Calculated properties

[r2SCAN meta-GGA] Nb3MoRu2 (#123), ε_biax = -1% in the (001) plane: lattice constant a = 3.156 Å, lattice constant c = 9.586 Å, density = 10.03 g/cm³, mean distance to the nearest neighbour = 2.723 Å, shortest distance from Mo to its first shell of neighbours = 2.725 Å, longest distance from Mo to its first shell of neighbours = 2.725 Å
[r2SCAN meta-GGA] Pd4AuCuSn4 (#6): lattice constant a = 5.538 Å, lattice constant b = 4.459 Å, lattice constant c = 7.670 Å, density = 10.18 g/cm³, mean distance to the nearest neighbour = 2.653 Å, β of the conventional cell = 91.13 °